Task: estimate the r²SCAN+rVV10 with PBEsol's Born charges and ε∞ result for perovskite-structured SrTiO₃ ((001) film clamped to the lattice of SrIrO3, space group Ima2, pseudocubic axes a ≤ b, single domain at 0 K and fixed strain) (remark: this method missed its lab check; the cell is polar, so this may be a frozen ferroelectric's response; omits the quantum motion that keeps real SrTiO3 non-polar).
Answer: ⟨ε_s⟩ 172, static dielectric constant perpendicular to the film 217, a-axis static dielectric constant 150, static permittivity ε_b 150 and static dielectric tensor component ε_cc 217

Q: What does PBEsol ΔSCF on r²SCAN+rVV10 geometries give for a surface Al atom (bonded to 4 O, and to Si of the adsorbate; 1.4 Å below the adsorbate-free surface's top heavy atom) beside reacted SiH2 (turned into H3OSi (with OH from the slab, on Al)) on amorphous Al2O3 with 7.2 OH per nm² (coverage 0.90 per nm²) (remark: its lab check passed, but had no case like this; one small patch, and a learned potential made the glass; the surface is metastable, as it has a lower form; other products may be lower)?
A: The XPS chemical shift of Al 2p3/2 from the substrate component is 0.09 eV.

Task: estimate the scalar-relativistic CCSD(T) result for a two-atom system of uncharged B and Zn in free space (lowest electronic state found, relative to the separated-atom limit) (remark: not checked against measurements).
Answer: V(r = 1.4 Å) 4.887 eV, V(r = 1.5 Å) 3.183 eV, V(r = 1.6 Å) 1.872 eV, V(r = 1.8 Å) 0.444 eV and V(r = 2 Å) -0.089 eV

Task: estimate the GGA-PBEsol result for rutile TiO2 with 1 Sr for Ti and 2 F for O in 8 formula units (lowest arrangement found, stress-free, space group Imm2, the ideal rutile cell's axes a ≤ b, single domain at 0 K and fixed strain) (remark: the same calculation in r2SCAN+rVV10 missed its lab check; undoped rutile TiO2 comes out much too soft).
Answer: ⟨ε_s⟩ 35.5, a-axis static dielectric constant 37.0, static permittivity ε_b 37.0 and static dielectric tensor component ε_cc 32.5

Task: estimate the rev-vdW-DF2 result for substitutional Ga at the Al site 2.1 Å below the Al/Ni-terminated NiAl(110) surface (remark: this method missed its lab check on pure metals).
Answer: ΔE for host + GaH₃(g) → host with Ga in place of one Al + 3/2 H₂(g) + Al(s) -0.92 eV and impurity segregation energy, E(this site) − E(same site type 4.2 Å deep) -0.01 eV

Task: estimate the harmonic transition-state theory on RPBE//rev-vdW-DF2 result for the reaction TiCpCl2* + AlH3Cl* → TiHCpCl2* + AlH2Cl* on Al-terminated γ-TiAl(110) (remark: may include the slab's own magnetism; a bond is so stretched that an adsorbate may be little more than its pieces; the barrier may be far too high, as the path may not begin at the reactant's lowest pose; further bonds break past the saddle).
Answer: 200 °C forward rate constant per site at unit coverages, log10(k/s⁻¹) 5.8, 300 °C forward rate constant per site at unit coverages, log10(k/s⁻¹) 7.0 and 400 °C forward rate constant per site at unit coverages, log10(k/s⁻¹) 7.9

Task: estimate the r²SCAN ΔSCF on r²SCAN+rVV10 geometries result for a C atom (in CH3Al; bonded to 3 H and Al) of reacted AlHMe2 (split into CH4Al (on Ru) and CH3 (on Ru)) on bare Ru(0001) (coverage 0.99 per nm²) (remark: not checked against measurements; other products may be lower).
Answer: core-level C 1s binding-energy shift (relative to C bonded to 3 H and Al in gaseous AlHMe2, after adding the adsorbate-free surface's work function) -1.27 eV, initial-state part of the C 1s shift (relative to C bonded to 3 H and Al in gaseous AlHMe2, after adding the adsorbate-free surface's work function) 0.74 eV and final-state (screening) part of the C 1s shift (relative to C bonded to 3 H and Al in gaseous AlHMe2, after adding the adsorbate-free surface's work function) -2.01 eV

Q: What does DD-PBE0 + transition-state theory with r²SCAN prefactors give for an O vacancy in amorphous Ga-Zn oxide (Ga:Zn = 1:5) (150-atom sample no. 2) (remark: a learned potential made the glass; not checked against measurements)?
A: The Arrhenius activation energy of the defect diffusivity (q = +2, 100–400 °C) is 1.78 eV and the log10 D_0 (cm²/s), q = +2, 100–400 °C is -0.9.

Q: What does HSE06 on r²SCAN geometries give for an O atom (bonded to 4 In; 2.85 Å from the defect) at an O vacancy (charge +2; the missing O was bonded to 3 In; nearest metals In at 2.3 Å, In at 2.5 Å, In at 3.0 Å, In at 3.2 Å and In at 3.3 Å) in amorphous In-Ga-Zn-O (In:Ga:Zn = 5:1:6) (remark: such values missed their lab check; a learned potential made the glass; includes a lasting rearrangement of the glass)?
A: The ¹⁷O QCC (C_Q) is 5.45 MHz.

Q: What does transition-state theory on HSE06-D3(BJ)//r²SCAN+rVV10 give for the reaction O-H* + CoCp(CO)2 → O-Co(CO)2* + CpH (CoCp(CO)2 = dicarbonyl(cyclopentadienyl)cobalt) on non-crystalline SiO₂ with 4.1 surface OH groups per square nanometer (10 Pa gas pressure, 1.45 nm² cell) (remark: r2SCAN+rVV10 missed its lab check on sticking probabilities; a lower path may exist; one patch of a glass that a learned potential made; other bonds change too; the slab has a lower form)?
A: The activation energy for reaction out of the adsorbed state from the Arrhenius equation at 250 °C is 1.90 eV, the log10(k/s⁻¹) from the adsorbed state at 250 °C is -5.2, the log10(k_−1/s⁻¹) for the reverse step at 250 °C is 5.0 and the log10 of the reactive sticking coefficient at 250 °C is -14.7.

Q: What does HSE06 on r²SCAN+rVV10 geometries give for Ga/Ta co-substituted ZrO₂ (monoclinic, P21/c) with cation fractions of 6.25% and 6.25%, respectively (fully relaxed, single Zr₂₈Ga₂Ta₂O₆₄ SQS) (remark: not checked against measurements)?
A: The calculated E_gap (counting any defect levels) is 5.07 eV.

Q: What does r²SCAN+rVV10 give for the reaction Y-O + H2O → Y-OH + H-O of one molecule with one Y-O bond in amorphous Y2Si2O7 (at one 2.37 Å bond picked as typical, with the attacked Y bonded to 7 O, and the leaving O to 1 Si and 2 Y at angles of 87° and 129° to the bond, before the molecule comes) (remark: a learned potential made the glass)?
A: The net charge on the attacked Y by Bader partitioning is 2.28 e and the Bader charge q(O) of the leaving atom is -1.56 e.